Crystal	Case	Theory	Remark	Log10 of the net rate per site in s⁻¹, ignoring competing reactions (150 °C)	Log10 of the net rate per site in s⁻¹, ignoring competing reactions (250 °C)	Log10 of the net rate per site in s⁻¹, ignoring competing reactions (350 °C)
amorphous SiO₂ film surface with an areal OH density of 4.1/nm²	reaction O-H* + AlCl3 → O-AlCl2* + HCl at a full inhibitor layer of (dimethylamino)trimethylsilane (bound by SiMe3(NMe2) + H* → SiC3H9* + C2H7N; 2.8 per nm²), 1.45 nm² supercell, gas pressure 10 Pa	transition-state theory on rev-vdW-DF2//r²SCAN+rVV10	not checked against measurements; one patch of a glass that a learned potential made; the slab has a lower form; with estimated vibrations	-7.8	-6.4	-5.4